Simulation summary

compound & symmetry & case & functional & remark & ⁹¹Zr quadrupole coupling constant CQ [MHz] \\
\hline
monoclinic ZrO2 & P21/c & O self-interstitial (O_i), charge +1, spin 1/2, about C1 symmetry, nucleus: Zr with 8 O at 2.10 to 2.30 Å, 2.19 Å from the atom with the most spin & DD-PBE0 on HSE06 geometries & this charge is never the stable one; the sign means little, as η is near 1 & 33.2 \\